DFT results

Compound	Symmetry	Case	Theory	Remark	50% accumulation frequency of the lattice thermal conductivity [THz]	Phonon mean free path (MFP) at which cumulative κ reaches 50% of the total [nm]
AlN	-	substitutional Ta impurity at the Al site, defect charge +1, spin moment 1 μB, 1×10²⁰ defects per cm³, 300 K, BTE-RTA, phonon-electron scattering not included	PBEsol (partly with r2SCAN force constants) + T-matrix and Boltzmann transport	the same calculation in r2SCAN missed its lab check on dopants that give free carriers; the defect's scattering is probably a little low; leaves out scattering by the defect's spin or reorientation; from a small supercell, whose images affect the defect strongly; the force constants are rough; sensitive to a small gap between the defect's levels	7.0	41
C	Fd-3m	Ni on C's site, charge +2, no free-carrier scattering, 1e20 defects/cm³, 300 K, relaxation-time approximation	HSE06 (partly with r2SCAN force constants) + T-matrix and Boltzmann transport	the same calculation in r2SCAN missed its lab check on dopants that give free carriers; from a small supercell, whose images affect the defect strongly	9.7	330
zinc-blende BAs	-	Ti in an interstitial position, defect charge +1, spin moment 3 μB, concentration 1·10²⁰ cm⁻³, RTA solution at T = 300 K, neglecting scattering by free electrons and holes	r2SCAN + T-matrix and Boltzmann transport	this method missed its lab check on dopants that give free carriers; leaves out scattering by the defect's spin or reorientation	2.1	750
GaN	-	Fe in an interstitial position, defect charge +2, spin moment 4 μB, concentration 1·10²⁰ cm⁻³, RTA solution at T = 300 K, neglecting scattering by free electrons and holes	PBEsol (partly with r2SCAN force constants) + T-matrix and Boltzmann transport	the same calculation in r2SCAN missed its lab check on dopants that give free carriers; the defect's scattering is probably a little low; leaves out scattering by the defect's spin or reorientation	1.7	1100
bixbyite In2O3	Ia-3	substitutional Mn impurity at the In site, C2-symmetric In site, charge +1, 3 unpaired electrons, free-carrier scattering excluded, 1×10²⁰ defects cm⁻³, 300 K, RTA	HSE06 (partly with r2SCAN force constants) + T-matrix and Boltzmann transport	the same calculation in r2SCAN missed its lab check on dopants that give free carriers; the defect's scattering is probably a little low; leaves out scattering by the defect's spin or reorientation	1.5	120
tetragonal rutile SnO2	-	substitutional Se impurity at the O site, 1 x 10^20 uncharged defects per cm³ at 300 K, selenium relaxed away from the ideal site, within the RTA	HSE06 (partly with r2SCAN force constants) + T-matrix and Boltzmann transport	the same calculation in r2SCAN missed its lab check	2.5	80
β-Ga2O3	C2/m	Fe in an interstitial position, defect charge +3, spin moment 5 μB, concentration 1·10²⁰ cm⁻³, RTA solution at T = 300 K, neglecting scattering by free electrons and holes	r2SCAN + T-matrix and Boltzmann transport	this method missed its lab check on dopants that give free carriers; the defect's scattering is probably a little low; leaves out scattering by the defect's spin or reorientation	1.7	83
ZnO	-	substitutional Pb impurity at the Zn site, charge state 0, defect concentration 1×10²⁰ cm⁻³, T = 300 K, within the RTA	HSE06 (partly with r2SCAN force constants) + T-matrix and Boltzmann transport	the same calculation in r2SCAN missed its lab check	2.8	38
AlSb	-	substitutional Ge impurity at the Al site, BTE-RTA, T = 300 K, n_def = 1 × 10^20 cm^-3, charge q = -1, Ge relaxed into a vacancy–Ge_i-like complex, phonon–electron scattering omitted	r2SCAN + T-matrix and Boltzmann transport	this method missed its lab check on dopants that give free carriers; the defect's scattering is probably a little low	0.91	500
InP	-	N in an interstitial position, uncharged, spin moment 1 μB per defect, 1e20 defects per cm³, 300 K, single-mode relaxation time approximation	HSE06 (partly with r2SCAN force constants) + T-matrix and Boltzmann transport	the same calculation in r2SCAN missed its lab check; leaves out scattering by the defect's spin or reorientation; from a small supercell, whose images affect the defect strongly; rough, as an atom is too loosely held to be harmonic	1.2	310
GaAs	-	Pt in an interstitial position, charge state 0, defect concentration 1×10²⁰ cm⁻³, T = 300 K, within the RTA	r2SCAN + T-matrix and Boltzmann transport	this method missed its lab check; rough, as an atom is too loosely held to be harmonic	2.1	59
ZnTe	-	H in an interstitial position, q = -1, defect density 1×10²⁰ cm⁻³, RTA at 300 K, without phonon-carrier scattering	PBEsol (partly with r2SCAN force constants) + T-matrix and Boltzmann transport	the same calculation in r2SCAN missed its lab check on dopants that give free carriers; the defect's scattering is probably a little low; rough, as an atom is too loosely held to be harmonic	1.0	91
ZnInGaO4	R3m	substitutional Si impurity at the O site, ordered model, (1 Zn + 3 In)-coordinated O site, charge +4, Si relaxed off the site, like an interstitial beside a vacancy, no free-carrier scattering, 1e20 defects/cm³, 300 K, relaxation-time approximation	r2SCAN + T-matrix and Boltzmann transport	this method missed its lab check on dopants that give free carriers; the defect's scattering is probably a little low; the real, disordered material conducts heat much less well; rough, as an atom is too loosely held to be harmonic	0.99	170
rutile GeO2	-	V_O, charge state 0, defect concentration 1×10²⁰ cm⁻³, T = 300 K, within the RTA	r2SCAN + T-matrix and Boltzmann transport	this method missed its lab check; a lower structure may have been missed; this charge state may not be the stable one	4.2	33
zinc-blende BP	F-43m	interstitial C, neutral, 1e20 defects/cm³, 300 K, relaxation-time approximation	HSE06 (partly with r2SCAN force constants) + T-matrix and Boltzmann transport	the same calculation in r2SCAN missed its lab check; from a small supercell, whose images affect the defect strongly	5.8	97
4H-SiC	-	substitutional Nb impurity at the Si site, 4H, Si_k site, q=-1, 2 unpaired e⁻, without carrier scattering, Nd = 1×10²⁰ cm⁻³, 300 K, single-mode relaxation-time approximation	PBEsol (partly with r2SCAN force constants) + T-matrix and Boltzmann transport	the same calculation in r2SCAN missed its lab check on dopants that give free carriers; the defect's scattering is probably a little low; leaves out scattering by the defect's spin or reorientation; rough, as its electronic state depends on the k-points; sensitive to a small gap between the defect's levels	2.4	1300